{"compound": "Ca4AlSn3", "space_group": "I4/mcm", "method": "PBEsol", "heat of formation [eV per atom]": -0.62}
{"compound": "Ga3AlN3As", "space_group": "#6", "method": "rMS-RPBEl", "heat of formation [eV per atom]": -0.26}
{"compound": "CsBH4", "space_group": "F-43m", "experiment": "CsBH4 (Fm-3m): formation enthalpy -264 kJ/mol (298 K)", "method": "LDA", "heat of formation [eV per atom]": -0.52}
{"compound": "La12Ag2AuZn6Al3", "space_group": "#12", "method": "r2SCAN", "heat of formation [eV per atom]": -0.37}
{"compound": "HfCo6Si6", "space_group": "P6/mmm", "method": "r2SCAN", "heat of formation [eV per atom]": -0.46}
{"compound": "FeMnPtPd2Ni3", "space_group": "Pm", "method": "rMS-RPBEl", "remark": "doubtful: it includes the strain energy of another functional's geometry", "heat of formation [eV per atom]": -0.10}
{"compound": "ZrTiCu", "space_group": "#107", "method": "PBEsol", "heat of formation [eV per atom]": -0.12}
{"compound": "Cu2HgSiO4", "space_group": "Pmn21", "method": "r2SCAN", "heat of formation [eV per atom]": -1.34}
{"compound": "AlB2-type ScZn2", "method": "PET-OMAD-S (machine-learned potential)", "heat of formation [eV per atom]": -0.39}
{"compound": "MgLaSn", "space_group": "#139", "method": "r2SCAN", "heat of formation [eV per atom]": -0.71}
{"compound": "Cd3Zn2Te4Se", "space_group": "#8", "method": "WC", "heat of formation [eV per atom]": -0.34}
{"compound": "ordered Sr0.8Ca0.2S", "space_group": "#139", "method": "r2SCAN", "heat of formation [eV per atom]": -2.47}